Calculated properties

Compound  Space group  Functional  Result
scandium(III) telluride  Immm  r2SCAN+rVV10  average phonon frequency of the Sc atoms 178 cm^-1; average phonon frequency of the Te atoms 99 cm^-1
double perovskite DySr2SbO6  -  DFT-r2SCAN  average phonon frequency of the Sr atoms 130 cm^-1; average phonon frequency of the Dy atoms 153 cm^-1; average phonon frequency of the Sb atoms 250 cm^-1; average phonon frequency of the O atoms 403 cm^-1